Calculated properties

The recoil ejection of F from the surface of (-111) surface of monoclinic HfO2, originally clean, then dosed with 0.8 HF per nm² (F bonded to 2 Hf atoms of the slab and 0.81 Å lower than the highest atom, initial velocity along the outward normal, 1.31 nm² supercell, T = 0 K) was studied in r2SCAN molecular dynamics (remark: not checked against measurements), where its outward kinetic energy of the emitted fluorine atom far from the surface, estimated for a recoil of 8.936 eV equals 0.56 eV and its outward kinetic energy of the emitted fluorine atom far from the surface, estimated for a recoil of 10.81 eV equals 2.47 eV.